Calculated properties

We ran DFT (r2SCAN) on Va_Ti× in intermetallic TiCuAl [#187] (pure-element reservoirs, 36-atom supercell) and found that its E_f is 2.8 eV. When a neutral Ru-on-Cu antisite (site 8 of 8) in RuNiCu8Al2 [P3m1] (36-atom cell, from the pure elements) is calculated with PET-OMat-S (machine-learned potential), the E_f is 0.1 eV. When Cu_Se× (site 1 of 3) in Ba₂ThCu₂Se₅ (barium thorium copper selenide) [#12] (pure-element reservoirs, 30-atom supercell) is calculated with PET-OMat-S (machine-learned potential), the E_f is 3.6 eV. When a neutral Al-on-Ga antisite (site 3 of 5) in Ga7AlSb8 [Pmm2] (32-atom cell, from the pure elements) is calculated with DFT-PBEsol, the E_f is 0.0 eV. When Va_N× (next to 4 In) in In₄GaN₅ (indium gallium nitride) [#44] (pure-element reservoirs, 30-atom supercell) is calculated with r2SCAN+D3(BJ)-ATM, the E_f is 1.8 eV. We ran DFT-PBEsol on Va_Gd× in KGdPdO₃ (potassium gadolinium palladium oxide) [#12] (pure-element reservoirs, 36-atom supercell) and found that its E_f is 9.7 eV. When a neutral S-on-Te antisite in VSnS3Te [P3m1] (24-atom cell, from the pure elements) is calculated with MACE-MPA-0 (machine-learned potential) (remark: doubtful: it includes the strain energy of another functional's geometry), the E_f is -0.6 eV. We ran r2SCAN+D3(BJ) on Sbᵢ× in InSb₅Te₉ [#1] (pure-element reservoirs, 30-atom supercell) and found that its E_f is 2.0 eV. We ran r2SCAN-L on Va_Sb× (site 1 of 2) in Ga₈As₅Sb₃ [#25] (pure-element reservoirs, 32-atom supercell) (remark: doubtful: it includes the strain energy of another functional's geometry) and found that its E_f is 2.7 eV. When a neutral Li vacancy in NaLiSiH6 [P312] (72-atom cell, from the pure elements) is calculated with DFT-PBEsol, the E_f is 3.3 eV. When a neutral C vacancy (next to 3 Mo and 3 Zr) in Ti2ZrMoC4 [R3m] (32-atom cell, from the pure elements) is calculated with DFT-PBEsol, the E_f is 0.0 eV. We ran rMS-RPBEl on Ag_Sc× (next to 6 Ag, 4 Mg and 4 Sc) in intermetallic Mg₂Sc₃Ag₃ [#2] (pure-element reservoirs, 32-atom supercell) (remark: doubtful: it includes the strain energy of another functional's geometry) and found that its E_f is 0.3 eV. We ran DFT (r2SCAN) on Va_Ti× in intermetallic Ti₂NbAl₉ [#71] (pure-element reservoirs, 36-atom supercell) and found that its E_f is 2.7 eV. We ran r2SCAN+D3(BJ)-ATM on S_Se× (site 1 of 3) in Ga₈Se₃S₅ [#1] (pure-element reservoirs, 32-atom supercell) (remark: doubtful: it includes the strain energy of another functional's geometry) and found that its E_f is -0.4 eV. When Va_Ni× in intermetallic Co₄Ni₃ [#176] (28-site supercell, μ_Ni at the Ni-rich limit) is calculated with MACE-MPA-0 (machine-learned potential), the E_f is 1.7 eV. When Va_O× (next to 1 Sn and 3 Zn) in CdZn₃Sn₂O₈ (cadmium zinc tin oxide) [#166] (pure-element reservoirs, 28-atom supercell) is calculated with DFT-PBEsol, the E_f is 2.7 eV.